Within MACE-MPA-0 (machine-learned potential), LuNb2Al4 [I4/mmm] (remark: without LO-TO splitting) is found to have a highest phonon wavenumber at q = 0 (without LO–TO splitting) of 332 cm-1.
VPd6In [P4/mmm] was studied in PBEsol+DMFT, where its max. long-lived d moment (PM state) equals 1.160 Bohr magnetons, its largest instantaneous d-shell magnetic moment equals 2.197 Bohr magnetons and its mass enhancement factor equals 1.949.